First-principles data

Al-site Pt (Pt$_{Al}$) in wurtzite AlN [P6$_{3}$mc, hexagonal] (charge +1, spin 1, about C3v symmetry, nucleus: N with 3 Al at 1.88 to 1.91 Å and 1 Pt at 2.05 Å, 2.05 Å from the atom with the most spin, mean of 3 alike) was studied in r2SCAN on HSE06 geometries, where its quadrupolar coupling constant C$_{Q}$ for nitrogen-14 equals 3.08 MHz and its spin density integrated over the atom's Voronoi cell equals 0.281 electrons.

Within r2SCAN on HSE06 geometries, Ga-site Fe paired with Ga-site Ge (Fe$_{Ga}$–Ge$_{Ga}$) in wurtzite GaN [P6$_{3}$mc, hexagonal] (charge +1, spin 5/2, about Cs symmetry, nucleus: N with 1 Ge at 1.88 Å, 2 Ga at 1.98 Å and 1 Fe at 2.01 Å, 2.01 Å from the atom with the most spin) is found to have a quadrupolar coupling constant C$_{Q}$ for nitrogen-14 of 1.44 MHz and a spin density integrated over the atom's Voronoi cell of 0.153 electrons.

A B-on-N antisite (B$_{N}$) in h-BN [P6$_{3}$/mmc, hexagonal] (at the measured lattice, charge +1, spin 1/2, about C1 symmetry, nucleus: N with 3 B at 1.44 to 1.47 Å, 2.81 Å from the atom with the most spin) was studied in r2SCAN on HSE06 geometries (remark: the state is in doubt), where its quadrupolar coupling constant C$_{Q}$ for nitrogen-14 equals -0.41 MHz and its spin density integrated over the atom's Voronoi cell equals 0.037 electrons.